DFT results

DFT-r2SCAN predicts that the (010) face of CuGa₁₅As₁₅I [Cm] has a surface energy γ of 0.6 J m⁻².
DFT-r2SCAN gives the (112̄0) face of ordered GeTe₀.₅Se₀.₅ [R3m] a surface energy γ of 0.3 J m⁻².
DFT-r2SCAN gives the (011) face of SrAl₂C₂ [Fddd] a surface energy γ of 1.4 J m⁻².
DFT-PBEsol gives the (023) face of MgTi₂O₄ [Cmcm] a surface energy γ of 1.2 J m⁻².
DFT-r2SCAN predicts that the (100) face of Cu₂Mo₄O₁₃ [P2/c] (remark: may be polar) has a surface energy γ of 0.3 J m⁻².
DFT-r2SCAN gives the (001) surface of NbAu2 [I4/mmm] a surface energy γ of 1.2 J m⁻².
DFT-r2SCAN gives the (131) face of Ni₃In₆Te [Fmm2] (ISPIN = 1) a surface energy γ of 0.6 J m⁻².
r2SCAN+rVV10 predicts that the (100) face of Na₃In₂AlTe₆ [I4̄2d] has a surface energy γ of 0.4 J m⁻².